crystal, system, method, remark, result
amorphous InGaZnO4, "O atom (neighbours Ga at 1.89 Å (which has 4 O), Zn at 2.00 Å (4 O), Zn at 2.12 Å (4 O), Zn at 2.13 Å (4 O); 2.41 Å from the defect) at an O vacancy (charge 0; the missing O was bonded to 1 In and 3 Zn; nearest metals In at 1.5 Å, Zn at 2.0 Å, Zn at 2.1 Å, Zn at 2.2 Å and Ga at 3.9 Å)", r²SCAN, such values missed their lab check; a learned potential made the glass, NQCC C_Q for ¹⁷O 1.29 MHz; ηQ 0.83
am-Ga2O3, "O atom (bonded to 2 Ga; to 3 Ga without the defect; 3.13 Å from the defect) at an O vacancy (charge 0; the missing O was bonded to 3 Ga; nearest metals Ga at 1.6 Å, Ga at 1.6 Å, Ga at 1.9 Å, Ga at 3.4 Å and Ga at 3.5 Å)", LAK on r2SCAN geometries, such values missed their lab check; a learned potential made the glass, NQCC C_Q for ¹⁷O -5.21 MHz
amorphous gallium-zinc oxide (2:1 Ga:Zn), "O atom (bonded to 3 Ga at 1.83 to 1.87 Å), defect-free, melt-quenched sample 2", HSE06 on r2SCAN geometries, such values missed their lab check; a learned potential made the glass, NQCC C_Q for ¹⁷O 5.78 MHz
"amorphous multicomponent oxide with In, Ga and Zn cations in a mole ratio of 1:3:6", "O atom (bonded to 2 In, 1 Ga and 1 Zn; 3.26 Å from the defect) at an O vacancy (charge +2; the missing O was bonded to 1 In, 2 Ga and 1 Zn; nearest metals Zn at 2.3 Å, In at 2.6 Å, Ga at 2.8 Å, Ga at 2.9 Å and Ga at 3.1 Å)", LAK on r2SCAN geometries, "such values missed their lab check; a learned potential made the glass; the sign means little, as η is near 1", NQCC C_Q for ¹⁷O -3.27 MHz
"amorphous multicomponent oxide with In, Ga and Zn cations in a mole ratio of 1:2:1", "O atom (bonded to 2 In and 1 Ga at 1.86 to 2.16 Å), defect-free, melt-quenched sample 2", r²SCAN, such values missed their lab check; a learned potential made the glass, NQCC C_Q for ¹⁷O 5.10 MHz; ηQ 0.47
amorphous indium-gallium oxide (1:1 In:Ga), "O atom (bonded to 1 In and 2 Ga at 1.86 to 2.18 Å), defect-free, melt-quenched sample 4", r2SCAN with semicore states, such values missed their lab check; a learned potential made the glass, NQCC C_Q for ¹⁷O 6.65 MHz
amorphous indium-gallium oxide (1:5 In:Ga), "O atom (neighbours Ga at 1.86 Å (which has 5 O), Ga at 1.93 Å (4 O), In at 2.07 Å (6 O); 3.8 Å from the defect) at an O vacancy holding two H (charge 0; as two H on metals; the missing O was bonded to 3 Ga; nearest metals Ga at 2.0 Å, Ga at 2.0 Å, Ga at 2.5 Å, Ga at 3.2 Å and Ga at 3.6 Å)", LAK on r2SCAN geometries, such values missed their lab check; a learned potential made the glass, NQCC C_Q for ¹⁷O 4.40 MHz; ηQ 0.32
amorphous indium-gallium oxide (2:1 In:Ga), "O atom (bonded to 1 In and 2 Ga at 1.87 to 2.24 Å), defect-free, melt-quenched sample 1", r2SCAN with semicore states, such values missed their lab check; a learned potential made the glass, NQCC C_Q for ¹⁷O 2.58 MHz
amorphous In-Ga oxide (In:Ga = 3:1), "O atom (bonded to 3 In; 3.92 Å from the defect) at interstitial H (charge +1; as a hydroxyl; nearest metals In at 2.4 Å, Ga at 2.7 Å, In at 2.7 Å, In at 2.8 Å and In at 2.9 Å)", LAK on r2SCAN geometries, such values missed their lab check; a learned potential made the glass, NQCC C_Q for ¹⁷O 3.85 MHz
"amorphous multicomponent oxide with In, Ga and Zn cations in a mole ratio of 3:1:1", "O atom (bonded to 2 In, 1 Ga and 1 Zn; 3.69 Å from the defect) at an O vacancy (charge 0; the missing O was bonded to 2 In, 1 Ga and 1 Zn; nearest metals In at 1.4 Å, Ga at 1.7 Å, Zn at 2.5 Å, In at 2.5 Å and In at 3.7 Å)", LAK on r2SCAN geometries, "such values missed their lab check; a learned potential made the glass; the sign means little, as η is near 1", NQCC C_Q for ¹⁷O -1.48 MHz
"amorphous multicomponent oxide with In, Ga and Zn cations in a mole ratio of 4:1:1", "O atom (of a hydroxyl; neighbours In at 2.16 Å (which has 5 O), In at 2.18 Å (5 O); H at 0.982 Å; 0.98 Å from the defect) at an O vacancy holding two H (charge +2; as one H on metal and a hydroxyl; the missing O was bonded to 3 In and 1 Ga; nearest metals In at 2.2 Å, In at 2.2 Å, In at 2.3 Å, Ga at 2.4 Å and In at 3.1 Å)", r²SCAN, "such values missed their lab check; a learned potential made the glass; the sign means little, as η is near 1", NQCC C_Q for ¹⁷O 5.63 MHz; ηQ 0.84
"amorphous multicomponent oxide with In, Ga and Zn cations in a mole ratio of 1:3:2", "O atom (bonded to 1 In, 1 Ga and 2 Zn; 3.37 Å from the defect) at an O vacancy holding one H (charge +1; as H on metal; the missing O was bonded to 1 In and 2 Ga; nearest metals Ga at 1.8 Å, In at 2.1 Å, Ga at 2.8 Å, Ga at 3.2 Å and Ga at 3.2 Å)", r²SCAN, such values missed their lab check; a learned potential made the glass, NQCC C_Q for ¹⁷O -2.93 MHz; ηQ 0.65
amorphous gallium-zinc oxide (1:1 Ga:Zn), "O atom (bonded to 1 Ga and 3 Zn at 1.82 to 2.05 Å), defect-free, melt-quenched sample 1", HSE06 on r2SCAN geometries, such values missed their lab check; a learned potential made the glass, NQCC C_Q for ¹⁷O -2.74 MHz
amorphous In-Zn oxide (In:Zn = 1:3), "O atom (bonded to 1 In and 3 Zn; 3.27 Å from the defect) at an O vacancy holding two H (charge +2; as one H on metal and a hydroxyl; the missing O was bonded to 1 In and 3 Zn; nearest metals Zn at 1.9 Å, Zn at 1.9 Å, In at 2.4 Å, Zn at 2.5 Å and Zn at 3.0 Å)", HSE06 on r2SCAN geometries, such values missed their lab check; a learned potential made the glass, NQCC C_Q for ¹⁷O 3.88 MHz
amorphous In-Zn oxide (In:Zn = 1:5), "O atom (bonded to 1 In and 3 Zn; 2.82 Å from the defect) at an O vacancy holding one H (charge -1; as H on metal; the missing O was bonded to 4 Zn; nearest metals Zn at 1.8 Å, Zn at 1.9 Å, Zn at 2.4 Å, Zn at 2.6 Å and Zn at 3.2 Å)", r²SCAN, "such values missed their lab check; a learned potential made the glass; it may ionize in a larger cell; metals trap two of the electrons, and in HSE06 such forms are almost never as stable as charge +1", NQCC C_Q for ¹⁷O -1.68 MHz; ηQ 0.38
"amorphous multicomponent oxide with In, Ga and Zn cations in a mole ratio of 4:2:3", "O atom (bonded to 2 In, 1 Ga and 1 Zn; 3.75 Å from the defect) at interstitial H (charge -1; as H on metal; nearest metals In at 1.8 Å, Zn at 1.8 Å, Ga at 2.8 Å, In at 2.9 Å and Zn at 3.0 Å)", HSE06 on r2SCAN geometries, such values missed their lab check; a learned potential made the glass; usually not the lowest form at this charge, NQCC C_Q for ¹⁷O 2.42 MHz
amorphous indium-gallium oxide (1:2 In:Ga), "O atom (bonded to 3 Ga; 3.86 Å from the defect) (the higher in coupling of 2 such) at interstitial H (charge -1; as H on metal; nearest metals Ga at 1.5 Å, In at 3.0 Å, In at 3.0 Å, Ga at 3.1 Å and Ga at 3.2 Å)", HSE06 on r2SCAN geometries, such values missed their lab check; a learned potential made the glass; usually not the lowest form at this charge, NQCC C_Q for ¹⁷O 4.21 MHz
"amorphous multicomponent oxide with In, Ga and Zn cations in a mole ratio of 1:1:4", "O atom (bonded to 1 Ga and 3 Zn; 2.92 Å from the defect) at an O vacancy holding two H (charge 0; as two H on metals; the missing O was bonded to 4 Zn; nearest metals Zn at 1.9 Å, Zn at 2.0 Å, Zn at 2.1 Å, Zn at 2.1 Å and Zn at 3.7 Å)", HSE06 on r2SCAN geometries, such values missed their lab check; a learned potential made the glass; includes a lasting rearrangement of the glass, NQCC C_Q for ¹⁷O -1.07 MHz
"amorphous multicomponent oxide with In, Ga and Zn cations in a mole ratio of 1:1:2", "O atom (bonded to 2 Ga and 1 Zn; 3.12 Å from the defect) (the higher in coupling of 2 such) at an O vacancy (charge +2; the missing O was bonded to 1 In and 2 Ga; nearest metals In at 2.2 Å, Ga at 3.0 Å, Ga at 3.0 Å, Zn at 3.1 Å and Ga at 3.4 Å)", LAK on r2SCAN geometries, such values missed their lab check; a learned potential made the glass, NQCC C_Q for ¹⁷O 3.87 MHz
amorphous indium-zinc oxide (5:1 In:Zn), "O atom (bonded to 4 In; 2.73 Å from the defect) at interstitial H (charge -1; as H on metal; nearest metals In at 1.9 Å, In at 2.3 Å, Zn at 2.6 Å, Zn at 2.9 Å and In at 3.2 Å)", r²SCAN, such values missed their lab check; a learned potential made the glass; usually not the lowest form at this charge, NQCC C_Q for ¹⁷O -1.89 MHz; ηQ 0.60
amorphous In-Ga-Zn oxide (In:Ga:Zn = 2:1:1), "O atom (bonded to 3 In and 1 Zn; 3.62 Å from the defect) at an O vacancy holding one H (charge +1; as H on metal; the missing O was bonded to 1 In, 1 Ga and 1 Zn; nearest metals Ga at 1.7 Å, Zn at 2.1 Å, In at 2.1 Å, In at 3.6 Å and In at 3.8 Å)", HSE06 on r2SCAN geometries, such values missed their lab check; a learned potential made the glass, NQCC C_Q for ¹⁷O 3.23 MHz
"amorphous multicomponent oxide with In, Ga and Zn cations in a mole ratio of 2:3:1", "O atom (bonded to 1 In, 2 Ga and 1 Zn; 3.09 Å from the defect) at interstitial H (charge +1; as a hydroxyl; nearest metals Ga at 2.6 Å, Zn at 2.6 Å, Ga at 2.6 Å, Ga at 2.9 Å and Ga at 3.3 Å)", LAK on r2SCAN geometries, such values missed their lab check; a learned potential made the glass, NQCC C_Q for ¹⁷O -2.55 MHz
"amorphous multicomponent oxide with In, Ga and Zn cations in a mole ratio of 1:4:1", "O atom (bonded to 1 In and 2 Ga at 1.83 to 2.15 Å), defect-free, melt-quenched sample 2", r2SCAN with semicore states, such values missed their lab check; a learned potential made the glass, NQCC C_Q for ¹⁷O 4.90 MHz
"amorphous multicomponent oxide with In, Ga and Zn cations in a mole ratio of 2:2:1", "O atom (bonded to 2 In and 2 Ga at 1.88 to 2.43 Å), defect-free, melt-quenched sample 3", HSE06 on r2SCAN geometries, such values missed their lab check; a learned potential made the glass, NQCC C_Q for ¹⁷O 1.21 MHz
am-In2O3, "O atom (bonded to 4 In at 2.10 to 2.38 Å), defect-free, melt-quenched sample 4", r²SCAN, such values missed their lab check; a learned potential made the glass, NQCC C_Q for ¹⁷O -1.40 MHz; ηQ 0.80
"amorphous multicomponent oxide with In, Ga and Zn cations in a mole ratio of 3:1:2", "O atom (bonded to 3 In and 1 Ga; 3.06 Å from the defect) at an O vacancy holding one H (charge -1; as H on metal; the missing O was bonded to 2 In, 1 Ga and 1 Zn; nearest metals Zn at 1.9 Å, Ga at 2.0 Å, In at 2.1 Å, In at 2.4 Å and Ga at 3.4 Å)", LAK on r2SCAN geometries, "such values missed their lab check; a learned potential made the glass; it may ionize in a larger cell; metals trap two of the electrons, and in HSE06 such forms are almost never as stable as charge +1", NQCC C_Q for ¹⁷O -1.06 MHz
"amorphous multicomponent oxide with In, Ga and Zn cations in a mole ratio of 3:2:1", "O atom (bonded to 2 In and 1 Ga at 1.83 to 2.11 Å), defect-free, melt-quenched sample 1", r²SCAN, "such values missed their lab check; a learned potential made the glass; the sign means little, as η is near 1", NQCC C_Q for ¹⁷O -4.27 MHz; ηQ 0.92
amorphous In-Ga-Zn oxide (In:Ga:Zn = 5:1:3), "O atom (bonded to 1 In and 3 Zn; 3.67 Å from the defect) at an O vacancy (charge 0; the missing O was bonded to 2 In, 1 Ga and 1 Zn; nearest metals Ga at 1.8 Å, In at 2.1 Å, In at 2.1 Å, Zn at 2.5 Å and Ga at 3.5 Å)", r²SCAN, such values missed their lab check; a learned potential made the glass, NQCC C_Q for ¹⁷O 3.15 MHz; ηQ 0.85
"amorphous multicomponent oxide with In, Ga and Zn cations in a mole ratio of 10:1:1", "O atom (bonded to 4 In at 2.19 to 2.25 Å), defect-free, melt-quenched sample 4", HSE06 on r2SCAN geometries, such values missed their lab check; a learned potential made the glass, NQCC C_Q for ¹⁷O -2.09 MHz
amorphous indium-zinc oxide (1:1 In:Zn), "O atom (bonded to 2 In and 2 Zn; 3.98 Å from the defect) at interstitial H (charge -1; as H on metal; nearest metals In at 2.0 Å, In at 2.0 Å, Zn at 2.8 Å, In at 2.9 Å and In at 3.8 Å)", r²SCAN, such values missed their lab check; a learned potential made the glass; usually not the lowest form at this charge, NQCC C_Q for ¹⁷O 1.93 MHz; ηQ 0.53